DFT results

[DFT (PBEsol)] In4Ga2PAs5 [C2]: lattice constant a = 5.898 Å, lattice constant b = 17.82 Å, lattice constant c = 5.899 Å, density = 5.380 g/cm³, mean distance to the nearest neighbour = 2.522 Å, β of the conventional cell = 90.16 °
[HSE06 hybrid DFT] GaBCO, ultrathin sheet: computed smallest direct gap = 2.761 eV
[revPBE] Ti2VMn2Zn3 [Amm2] (remark: doubtful: it includes the strain energy of another functional's geometry): energy of formation = -0.1 eV per atom
[GFN1-xTB (tight binding)] TiO2(B) [No. 12], uniaxial strain ∥ [010]: +2%, transverse dimensions constant (remark: doubtful): hole mass (harmonic mean over directions) = 4.581 m_e [lab value: unstrained TiO2 (anatase, I41/amd): hole mass 0.8 m_e (298 K)]
[DFT (PBEsol)] scheelite SrWO4 [I41/a], -1.5% biaxial strain in the (001) plane: hole mass (harmonic mean over directions) = 2.291 m_e, energy relative to the unstrained cell = 3.470 meV/atom, mean in-plane stress, positive in tension = -2.385 GPa
[r2SCAN meta-GGA] Cd3STe2 [No. 119], (100)-plane biaxial strain: -1%: volume = 31 Å³ per atom
[DFT (PBE)] GeSi3 [No. 156], +1.6% strain applied along the [0001] axis: volume = 22 Å³ per atom
[PBE+D3(BJ)] SnNbS3Se [No. 156]: energy of formation = -0.7 eV per atom
[DFT (PBEsol)] TaVSe5 [I4mm], on the lattice of TaNbSe5: net moment = 0.1 μB per atom
[RPBE] Ni4Si3Ge [No. 6] (remark: doubtful: it includes the strain energy of another functional's geometry): energy of formation = -0.4 eV per atom
[GFN1-xTB (tight binding)] willemite-II Si3N4 [No. 220]: mean electron mass = 0.77 electron masses [lab value: Si3N4 (amorphous): electron mass 0.5 m_e (film, approximate value)]
[DFT-LDA] Ge2SbBiS5 [No. 156] (remark: doubtful: it includes the strain energy of another functional's geometry): energy of formation = -0.4 eV per atom